{"compound": "HfCl₄/α-quartz SiO₂(0001) (9.7 F nm⁻²)", "system": "molecular adsorption, coverage 0.70 nm⁻²", "method": "rev-vdW-DF2//r2SCAN+rVV10", "remark": "not checked against measurements", "adsorption energy E_ads (negative = exothermic) [eV]": -0.31}
{"compound": "AlH3(N(CH3)3) adsorbed on Al/Ni-terminated NiAl(110) precovered with 2.4 acac per nm²", "system": "1.64 nm² cell, acac: acetylacetonate", "method": "optB88-vdW//rev-vdW-DF2", "remark": "the same calculation in rev-vdW-DF2 missed its lab check on clean surfaces", "E_ads (negative if bound) [eV]": -1.78}
{"compound": "clean alpha-phase Al₂O₃(0001) substrate after SiH₃ adsorption", "system": "molecular adsorption, coverage 0.73 nm⁻²", "method": "RPBE-D3//r2SCAN+rVV10", "remark": "not checked against measurements; at best metastable, as a reacted form is lower in r2SCAN+rVV10", "adsorption energy E_ads (negative = exothermic) [eV]": -0.87}
{"compound": "SiMe3F adsorbed on hydroxylated anatase TiO2(001), with 4.7 terminal OH per nm²", "system": "molecular adsorption, coverage 0.78 nm⁻²", "method": "HSE06-D3//r2SCAN+rVV10", "remark": "not checked against measurements; the real surface's reconstruction is left out", "adsorption energy E_ads (negative = exothermic) [eV]": -0.72}
{"compound": "adsorbed SiI₃N(C(CH₃)(NCH₃))(CH₃) on the Si-terminated NiSi₂(111) surface", "method": "r2SCAN+rVV10//rev-vdW-DF2", "remark": "the same calculation in rev-vdW-DF2 missed its lab check; a lower, chelated state may have been missed", "E_ads (negative if bound) [eV]": -0.74, "formation energy referenced to gas-phase CH₄, NH₃, SiH₄, HI and H₂ [eV]": 1.60}
{"compound": "NHNH on O-precovered Ru(0001) (11.8 O/nm²)", "system": "periodic surface cell of 1.02 square nanometres", "method": "RPBE//rev-vdW-DF2", "remark": "the same calculation in rev-vdW-DF2 missed its lab check on clean surfaces", "E_ads (negative if bound) [eV]": -0.41, "change in adsorption energy relative to the clean surface (positive = weaker binding) [eV]": 1.24}
{"compound": "Mo(C6H6)2 adsorbed on β-Si3N4(0001) with 6.0 NH2 and 6.0 NH per nm²", "system": "coverage 0.67 per nm², intact", "method": "RPBE-D3//r2SCAN+rVV10", "remark": "not checked against measurements", "adsorption energy E_ads (negative = exothermic) [eV]": -0.62}
{"compound": "H₂O on a Si₀.₅Ge₀.₅(100) slab with Si-bound OH and Ge-bound H on each dimer, on alternating sides of the row", "system": "molecular adsorption, coverage 0.82 nm⁻²", "method": "rev-vdW-DF2//r2SCAN+rVV10", "remark": "not checked against measurements; one random arrangement of the alloy", "adsorption energy E_ads (negative = exothermic) [eV]": -0.64}
{"compound": "P(NMe2)3 adsorbed on bare Cu(111)", "system": "molecular adsorption, coverage 1.14 nm⁻²", "method": "vdW-DF2", "remark": "the same calculation in r2SCAN+rVV10 missed its lab check", "adsorption energy E_ads (negative = exothermic) [eV]": -0.83}
{"compound": "atomic Br adsorbed on Si-terminated Mo5Si3(110)", "method": "r2SCAN+rVV10//rev-vdW-DF2", "remark": "the same calculation in rev-vdW-DF2 missed its lab check", "E_ads (negative if bound) [eV]": -3.56, "formation energy with HBr(g) and H₂(g) as reference states [eV]": -1.87}
{"compound": "SiMeCl3 adsorbed on bare CoSi2(111), ending in a Si-Co-Si trilayer", "system": "molecular adsorption, coverage 0.91 nm⁻²", "method": "r2SCAN+rVV10", "remark": "not checked against measurements; at best metastable, as a reacted form is lower in r2SCAN+rVV10", "adsorption energy E_ads (negative = exothermic) [eV]": -0.42}
{"compound": "COS adsorption complex on clean Mo(110)", "system": "molecular adsorption, coverage 0.89 nm⁻²", "method": "rev-vdW-DF2", "remark": "the same calculation in r2SCAN+rVV10 missed its lab check; partly dissociated, with a bond stretched by over 18%; at best metastable, as a reacted form is lower in r2SCAN+rVV10", "adsorption energy E_ads (negative = exothermic) [eV]": -2.81}
{"compound": "HfCl₄ on C-type (bixbyite) In₂O₃(111) after fluorination to 10.1 F per square nanometre", "system": "molecular adsorption, coverage 0.56 nm⁻²", "method": "HSE06-D3//r2SCAN+rVV10", "remark": "not checked against measurements; one of several forms of this termination; a bond of the surface opens", "adsorption energy E_ads (negative = exothermic) [eV]": -2.65}
{"compound": "AlCl₃ adsorbed on monolayer WSe₂ (freestanding)", "system": "molecular adsorption, coverage 0.66 nm⁻²", "method": "RPA@PBEsol//r2SCAN+rVV10", "remark": "not checked against measurements; counts from the monomer, though the vapour can be largely dimers", "adsorption energy E_ads (negative = exothermic) [eV]": -0.61}
{"compound": "SiF₂ on Si-terminated tetragonal MoSi₂(112)", "method": "optB88-vdW//rev-vdW-DF2", "remark": "the same calculation in rev-vdW-DF2 missed its lab check", "E_ads (negative if bound) [eV]": -1.76, "reaction energy to form it from the gases HF, SiH₄ and H₂ [eV]": -2.96}
{"compound": "MoCl₅ on Si(100)-(2×1) with each dimer atom capped by a single Cl", "system": "molecular adsorption, coverage 0.85 nm⁻²", "method": "rev-vdW-DF2//r2SCAN+rVV10", "remark": "not checked against measurements", "adsorption energy E_ads (negative = exothermic) [eV]": -0.35}